Computed values

Task: estimate the GGA-PBEsol result for InZn3ScO6 (R3m).
Answer: heat of formation -1.9 eV/atom

Q: What does HSE give for Ni4PdSc (F-43m)?
A: The heat of formation is -0.3 eV/atom.

Q: What does HSE give for Al3Pd2Co (P4/mmm) (remark: doubtful: it relaxed to a cell whose proportions differ from the given one's by over 8%)?
A: The theoretical bandgap energy is 0.0 eV.

Task: estimate the SevenNet-0 (machine-learned potential) result for CaGeIn4Se8 (R3m).
Answer: stiffness matrix element C44 2.54 GPa, polycrystalline Poisson's ratio ν (Hill average) 0.442, polycrystalline longitudinal sound velocity 3.075 km s⁻¹, S-wave velocity of the polycrystalline material 0.993 km s⁻¹ and ΘD (elastic) 109.6 K

Q: What does MACE-MPA-0+D3(BJ) (machine-learned potential) give for H2As2ZrO6 (P-3m1) (remark: doubtful: it relaxed to a cell whose proportions differ from the given one's by over 8%)?
A: The highest Γ-point phonon frequency of the simulation cell is 2200 cm-1.

Q: What does r²SCAN give for MgCa2O3 (Immm) (4.5 GPa) (remark: without LO-TO splitting)?
A: The highest optical phonon frequency at Γ is 499 cm-1.

Q: What does ωB97X give for CdRbCl3 (P63/mmc) (+1.5% equibiaxial strain in (10-10), other strain components zero)?
A: The theoretical smallest direct gap is 9.613 eV.

Task: estimate the r²SCAN result for Al3Pd2Fe (P-3m1) (remark: not the ground state).
Answer: average DOS within approximately ±0.4 eV of the Fermi level 0.410 states/eV per atom, spin polarization P close to the Fermi level -17.63 %, highest Γ-point phonon frequency of the simulation cell 307.0 cm-1, max. atomic spin moment ms 1.871 μ_B and ΔE_mix vs. Pm-3m FeAl and Pm-3m PdAl -17.49 meV atom⁻¹

Task: estimate the rSCAN result for Ga2ZnCaSi (Imm2) (remark: doubtful: it includes the strain energy of another functional's geometry).
Answer: heat of formation -0.3 eV/atom

Task: estimate the PET-OMat-S (machine-learned potential) result for Ti3TaCN (Cm) (remark: without LO-TO splitting).
Answer: highest optical phonon frequency at Γ 678 cm-1

Q: What does HSE give for wolframite-type TaScO4?
A: The theoretical smallest direct gap is 5.837 eV.

Task: estimate the DFT-LDA result for Ti2Bi5Se12 (C2/m).
Answer: theoretical bandgap energy 0.0 eV

Task: estimate the r²SCAN result for Al3Ni2Ta (P4/mmm).
Answer: heat of formation -0.6 eV/atom

Q: What does PBEsol+D3(BJ) give for Cu2ZnAu6 (P-1) (remark: doubtful: it includes the strain energy of another functional's geometry)?
A: The heat of formation is -0.1 eV/atom.

Q: What does DFT-LDA give for GaInTe2 (P3m1) (under biaxial strain of +2.4% in the (0001) plane)?
A: The lowest q = 0 optical phonon frequency ν_opt (minus sign if imaginary) is 18.84 cm-1.

Task: estimate the r²SCAN+D3(BJ) result for AgF2H (P63/mmc) (+3% shear strain between [1-100] and [0001]).
Answer: strain energy 0.042 meV atom⁻¹ and shear stress σs 0.034 GPa